First-principles data

Crystal & Symmetry & Case & Theory & Remark & Result \\
\hline
CuSnO$_{2}$ (copper tin oxide) & P4mm, no. 99 & P = 2 GPa & rev-vdW-DF2 & - & atomic volume 14.4 Å³/atom \\
SiGe & Imm2, no. 44 & [100] axis strained uniaxially by +1.6% & GGA-PBEsol & doubtful: the gap is so narrow that the bands may be inverted & hole effective mass m$_{h}$* harmonically averaged over directions 0.155 m_e \\
hcp Ir & - & - & GGA-PBEsol & - & lowest zone-center optical phonon frequency (negative if imaginary) 126.1 cm⁻¹ \\
Li$_{2}$ZnMnO$_{4}$ (lithium zinc manganese oxide) & P-6m2, no. 187 & - & r²SCAN & - & density of electronic states g(E) within roughly 0.2 eV on either side of the Fermi level 0.459 states/eV per atom; spin polarization near the Fermi level 97.45 %; maximum spin magnetic moment on a single atom 3.179 Bohr magnetons \\